Q: What does r2SCAN+rVV10 give for Cs₂Y₂ZrS₆ [C2/m]?
A: The effective mass of electrons is 0.75 mₑ.

Q: What does DFT-r2SCAN give for Rh₂ZrGa [I4/mmm]?
A: The rhodium electric field gradient (V_zz) is 2.04 ×10²¹ V/m², the EFG asymmetry parameter η at the Rh site is 0.00, the zirconium electric field gradient (V_zz) is -0.63 ×10²¹ V/m², the EFG asymmetry parameter η at the Zr site is 0.00, the modulus of the zirconium nuclear quadrupole coupling e²Qq/h is 2.70 MHz and the highest zero-field quadrupole resonance frequency of the Zr nuclei is 0.809 MHz.

Q: What does r2SCAN+rVV10 give for La₄SbTe₃ [Cmmm]?
A: The avg. Bader vol. (La) is 24.7 Å3, the avg. Bader vol. (Sb) is 44.0 Å3 and the avg. Bader vol. (Te) is 43.1 Å3.

Task: estimate the r2SCAN+rVV10 result for RbCuCdS₂ [Cmme].
Answer: electron effective mass along b 0.31 mₑ, electron effective mass along [100] 0.42 mₑ and electron effective mass m_e* along the c direction 0.65 mₑ

Task: estimate the DFT-r2SCAN result for RbHPO₃F [P2₁/c].
Answer: effective mass of electrons 0.53 mₑ

Task: estimate the r2SCAN+rVV10 result for La5YSe6 [C2/m].
Answer: elastic modulus c46 32.2 GPa

Task: estimate the DFT-r2SCAN result for La₂Ag₄In₅ [Immm].
Answer: width of the energy range where the principal components of Re ε differ in sign 0.00 eV and average interband ε₂ between 800 and 2500 nm 42

Task: estimate the DFT-r2SCAN result for HfAgAu4 [C2/m].
Answer: reflectance trough wavelength 650 nm and reflectance at the local minimum of the reflection spectrum 42 %

Task: estimate the DFT-r2SCAN result for Ca₅Au₂Ge [I4/mcm].
Answer: average Ca Bader charge 1.31 e, average Au Bader charge -1.94 e and average Ge Bader charge -2.69 e

Q: What does r2SCAN+rVV10 give for TaNb₂Te₆ [Cm]?
A: The E_f is -0.51 eV per atom.

Task: estimate the DFT-r2SCAN result for TiTaFe₄ [F-43m].
Answer: average Ti Bader charge 1.36 e, average Ta Bader charge 0.76 e and average Fe Bader charge -0.53 e

Q: What does DFT-r2SCAN give for La₇Mg [Fm-3m]?
A: The bare Drude plasma energy is 2.91 eV, the lowest bulk plasmon energy is 9.83 eV, the −ε_1/ε_2 at 633 nm is 0.92, the α_s (opaque sample) is 25 %, the fraction of daylight transmitted by a 10-nm-thick film is 20 % and the average interband ε₂ between 800 and 2500 nm is 71.

Q: What does DFT-r2SCAN give for LaAuSn [P6₃/mmc]?
A: The density of states at the Fermi level is 0.23 per eV per atom.

Task: estimate the DFT-r2SCAN result for Mn3Cu4Ge2 [P-62m].
Answer: mean atomic volume 13.3 Å^3/atom

Q: What does r2SCAN+rVV10 give for Ta4S9Br8 [I4mm]?
A: The energy offset between the first and second valence bands is 0.61 eV.

Task: estimate the DFT-HSE06 result for Sr₂ScBi₂ [Ibam].
Answer: max abs(m) in Sc atomic spheres 0.57 Bohr magnetons

Task: estimate the DFT-r2SCAN result for Ca₃IrGa₃ [C2/m].
Answer: optical dielectric constant (real part, 633 nm) -1.9 and Im(ε) at 633 nm 14

Task: estimate the DFT-r2SCAN result for Ca₂NiN₂ [I4/mmm].
Answer: energy separation to the next valence band of the same spin 0.16 eV

Task: estimate the DFT-r2SCAN result for HfCu [P4/nmm].
Answer: density of states at the Fermi level 0.54 per eV per atom

Task: estimate the DFT-r2SCAN result for Zr2ZnGa2 [C2/m].
Answer: zirconium 4d density of states at the Fermi energy per eV per zirconium atom 1.30, zinc 3d density of states at the Fermi energy per eV per zinc atom 0.030, gallium 4s density of states at the Fermi energy per eV per gallium atom 0.012 and gallium 4p density of states at the Fermi energy per eV per gallium atom 0.20

Task: estimate the DFT-r2SCAN result for Sr₂ZnPtO₆ [I4/m].
Answer: strontium 4d density of states at the Fermi energy per eV per strontium atom 0.072, zinc 3d density of states at the Fermi energy per eV per zinc atom 0.041, platinum 5d density of states at the Fermi energy per eV per platinum atom 1.28 and oxygen 2p density of states at the Fermi energy per eV per oxygen atom 0.39

Task: estimate the r2SCAN+U result for Y₂NiTiO₆ [P2₁/c].
Answer: theoretical dE_g^dir/d ln V 2.27 eV, logarithmic derivative of the magnetic moment with respect to volume 0.02 and hydrostatic bulk modulus 189 GPa

Q: What does r2SCAN+rVV10 give for Eu₄OI₆ [P6₃mc]?
A: The band gap pressure coefficient is -57.7 meV/GPa, the theoretical band gap volume deformation potential is 1.78 eV, the theoretical dE_g^dir/d ln V is 1.75 eV, the logarithmic derivative of the magnetic moment with respect to volume is 0.00 and the hydrostatic bulk modulus is 30.8 GPa.

Q: What does DFT-r2SCAN give for Mn₃Au₇ [C2/m]?
A: The average Mn Bader charge is 1.03 e and the average Au Bader charge is -0.44 e.